Calculated properties

According to DFT-r2SCAN, an O atom (bonded to 1 In, 1 Ga and 1 Zn; 2.82 Å from the defect) at an O vacancy (charge 0; the missing O was bonded to 2 In and 1 Zn; nearest metals In at 1.6 Å, In at 1.9 Å, Zn at 3.4 Å, Zn at 3.4 Å and Zn at 3.5 Å) in amorphous InGaZnO4 of low density (5.53 g/cm³) (remark: not checked against measurements; a learned potential made the glass; with the core hole its sign may differ) has an initial-state chemical shift of the O 1s binding energy from its mean in the defect-free film of 0.07 eV and an initial-state O 1s core-level shift (CLS) from the same atom's binding energy in the pristine structure of 0.34 eV. At the rev-vdW-DF2//r²SCAN+rVV10 level, the reaction MoF6 → MoF5* + F* at a full inhibitor layer of bis(dimethylamino)dimethylsilane (bound by SiMe2(NMe2)2 + H* → SiC4H12N* + C2H7N; 2.1 per nm²) on amorphous SiO2 film surface with an areal OH density of 4.1/nm² (supercell area of 1.45 nm²) (remark: not checked against measurements; a product has no bond to the surface, and might desorb; one patch of a glass that a learned potential made; the slab has a lower form) shows a reaction energy to the adsorbed products, relative to the separated reactants of -0.65 eV.